With DFT (LDA), we obtain for a neutral As vacancy (next to 1 B) in Ga3B2As5 (space group Imm2) (50-atom cell) (remark: doubtful) a total spin magnetic moment of the cell of 0.121 μB and a largest on-site spin moment of 0.019 μB.
Calculations on a substitutional Ga impurity at the vanadium site in zircon LuVO₄ (substituted fraction x = 1/6) with AM05 yield a total spin magnetic moment of the cell of 2 μB and a largest on-site spin moment of 0.378 μB.
Calculations on Mo substituting for Mg in Mg2Si (space group Fm-3m) (1 in 16) with AM05+SOC (remark: doubtful: the moment doesn't fit the electron count, so bands are partly filled on this k-mesh) yield a total spin magnetic moment of the cell of 1.747 μB, a largest on-site spin moment of 0.861 μB and a maximum magnitude of the site-projected orbital moment of 0.015 μB.
Calculations on a substitutional Cr impurity at the Cu site in monoclinic CuAuF₅ (copper gold fluoride) (space group C2/c, #15) (substituted fraction x = 1/4) with DFT (LDA) (remark: doubtful: the moment doesn't fit the electron count, so bands are partly filled on this k-mesh) yield a total spin magnetic moment of the cell of 2.824 μB and a largest on-site spin moment of 2.439 μB.
Calculations on the neutral Li interstitial in trigonal NbVI₆ (niobium vanadium iodide) (space group P-31m, #162) (24-atom simulation cell) with DFT (LDA) (remark: doubtful: the moment doesn't fit the electron count, so bands are partly filled on this k-mesh) yield a total spin magnetic moment of the cell of 9.577 μB and a largest on-site spin moment of 2.069 μB.
With DFT-PBEsol, we obtain for a substitutional Ru impurity at the Ta site in alpha-SrTa₂O₆ (substituted fraction x = 1/8) a total spin magnetic moment of the cell of 3 μB and a largest on-site spin moment of 1.562 μB.
Calculations on Se substituting for Br (site 2 of 2) in Cs5HBr4 (space group Fmmm) (1 in 12) with WC (remark: doubtful) yield a total spin magnetic moment of the cell of 1 μB.
With hybrid DFT (HSE06), we obtain for the neutral F interstitial in rhombohedral B₂PSb (space group R3m, #160) (32-atom simulation cell) (remark: doubtful) a total spin magnetic moment of the cell of 0.500 μB and a largest on-site spin moment of 0.032 μB.
With DFT (r2SCAN), we obtain for a neutral Se-site vacancy in scheelite-type CaSeO₄ (24-atom simulation cell) a total spin magnetic moment of the cell of 2 μB and a largest on-site spin moment of 0.494 μB.
With vdW-DF-cx, we obtain for a neutral Pb-site vacancy in orthorhombic Cs-Mg-Pb compound Cs₂MgPb (space group Cmcm, #63) (32-atom simulation cell) (remark: doubtful: the moment doesn't fit the electron count, so bands are partly filled on this k-mesh) a total spin magnetic moment of the cell of 1.221 μB and a largest on-site spin moment of 0.016 μB.
Calculations on a substitutional In impurity at the Ge site in orthorhombic Sr₂GeO₄ (space group Fddd, #70) (substituted fraction x = 1/4) with vdW-DF2 yield a total spin magnetic moment of the cell of 1 μB and a largest on-site spin moment of 0.129 μB.
With DFT (r2SCAN), we obtain for a substitutional Ca impurity at the Ti site in ramsdellite TiO₂ (6.25% Ca doping) (remark: doubtful) a total spin magnetic moment of the cell of 2 μB.
With r2SCAN+rVV10, we obtain for a neutral Al-on-S antisite (site 2 of 3) in Li5AlS4 (space group P21/m) (40-atom cell) a total spin magnetic moment of the cell of 1 μB and a largest on-site spin moment of 0.227 μB.
Calculations on a substitutional Mn impurity at the Ta site in rhombohedral TaS₂ (tantalum sulfide) (space group R-3m, #166) (substituted fraction x = 1/8) with rVV10 (remark: doubtful) yield a total spin magnetic moment of the cell of 1.502 μB.
Calculations on a substitutional Sb impurity at the Te site (site 2 of 3) in rhombohedral Zn₄STe₃ (space group R3m, #160) (substituted fraction x = 1/12) with DFT (LDA) (remark: doubtful) yield a total spin magnetic moment of the cell of 0.482 μB and a largest on-site spin moment of 0.180 μB.
With rVV10, we obtain for a neutral Br vacancy (site 8 of 8) in Ca2HfThBr12 (space group Pmm2) (32-atom cell) a total spin magnetic moment of the cell of 1 μB and a largest on-site spin moment of 0.205 μB.